Calculated properties

r2SCAN predicts that the (131) surface of Ta5NbC6 (C2/m) has a work function of 3.6 eV.